Calculated properties

crystal & case & theory & remark & isotropic ²⁹Si hyperfine coupling a [MHz] & axial ²⁹Si hyperfine coupling b (A∥ = a + 2b) [MHz] \\
\hline
Si & Fe$_\text{i}$ center, charge 0, spin 1, about Td symmetry, nucleus: Si with 4 Si at 2.34 to 2.38 Å and 1 Fe at 2.40 Å, 2.4 Å from the atom with the most spin, mean of 4 alike & DD-PBE0 on HSE06 geometries & the isotropic part lacks core polarization & 3.29 & 2.05 \\